* Cd21NiSe22 (space group P-1): hybrid DFT (HSE06) calculated energy gap 1.07 eV
* Zn11Mn6Fe6O32 (space group R-3m): r²SCAN+U bulk elastic modulus 172 GPa
* hexagonal NaNi$_2$SnTe$_2$ (space group P6$_3$/mmc): DFT (r2SCAN) volume 22.4 Å³ per atom
* rhombohedral Ho$_3$As$_5$O$_{12}$ (space group R3): hybrid DFT (HSE06) (remark: 4f levels left out) calculated minimum direct energy gap 4.94 eV, calculated band gap with SOC 4.88 eV
* wurtzite MgSe(10$\bar{1}$0) slab: r²SCAN+rVV10 E$_{surf}$ 0.59 J m-2
* monoclinic La$_2$O$_2$(SO$_4$) (space group C2/c): HSE06, of the electrons alone, at long wavelengths optical anisotropy Δn 0.067, refractive index (RI) 1.842
* trigonal CaZn$_2$As$_2$ (space group P$\bar{3}$m1): hybrid DFT (HSE06) calculated minimum direct energy gap 1.32 eV, calculated band gap with SOC 1.19 eV
* kesterite Ag$_2$CdSnS$_4$(100) slab: the study of adsorption in HSE06 (starting from r²SCAN+rVV10's structures) ΔE_O* (HSE06) 2.03 eV, ΔE_S* (HSE06) 0.19 eV, HSE06 adsorption energy of O relative to that of S 1.84 eV
* Dy15Mg2I16Cl31 (space group P1): optB86b-vdW volume 33.7 Å³ per atom
* monoclinic PbO$_2$ (space group P2/m): DFT (r2SCAN) bulk elastic modulus 61 GPa; vs experiment: PbO2 (rutile type, P42/mnm): bulk modulus 175 GPa
* rhombohedral Hf$_8$Ti$_8$C$_7$N$_8$ (space group R$\bar{3}$m): DFT-PBEsol volume 11.1 Å³ per atom
* rhombohedral Ga$_2$SeS (space group R3m): DFT (r2SCAN) calculated energy gap 1.90 eV
* tetragonal MgTiN$_2$ (space group P4/nmm): DFT (r2SCAN) total magnetic moment per atom 0.00 μ_B/atom
* TiCu2Zn (space group Fm-3m): DFT (r2SCAN) density ρ 7.64 g/cm³, E$_{compound}$ − E$_{competing}$ phases -24 meV per atom, E$_{coh}$ per atom 3.68 eV/atom, electronic DOS g(E$_F$) 0.39 per eV per atom
* monoclinic NbTe$_2$ (space group Cc): r²SCAN+D4 total magnetic moment per atom 0.00 μ_B/atom
* h-BN: HSE06+D3 formation energy from the elements -1.35 eV/atom; vs experiment: formation enthalpy -60.7 kcal/mol (hexagonal, 298 K, combustion calorimetry)
* Hf3TaWSi3N (space group P-31m), (10-12) surface: DFT (r2SCAN) workfunction 3.66 eV
* tetragonal YbSiN$_2$ (space group I$\bar{4}$2d): DFT (r2SCAN) density ρ 7.92 g/cm³, E$_{compound}$ − E$_{competing}$ phases 77 meV per atom, E$_{coh}$ per atom 5.46 eV/atom
* Mg3Rh2Cu2CdSb4 (space group P-4m2), (001) surface: DFT (r2SCAN) (remark: on the first side of (001), next to Cu and Mg) r2SCAN final-state (FS) energy of H$_2$ split into neighbouring adsorbates -0.56 eV
* orthorhombic RuAsP(102) slab (space group P2$_1$2$_1$2$_1$): DFT (r2SCAN) (remark: on (102), with the saddle 0.30 eV below the gas) activation barrier E$_a$ for dissociative adsorption of H$_2$(g) calculated with the r2SCAN functional 0 eV
* Cu7GaAl6O14 (space group P63/m): hybrid DFT (HSE06) calculated energy gap 3.35 eV
* orthorhombic Cs$_2$ZnBe$_2$Te$_4$ (space group Ibam): r²SCAN+rVV10 total magnetic moment per atom 0.00 μ_B/atom
* tetragonal BaGeP$_2$ (space group P4$_1$2$_1$2): DFT (r2SCAN) total magnetic moment per atom 0.00 μ_B/atom
* α-BeO: DFT (r2SCAN) calculated energy gap 8.55 eV; vs experiment: band gap 10.59 eV (ground-state structure, not zinc-blende; at Γ)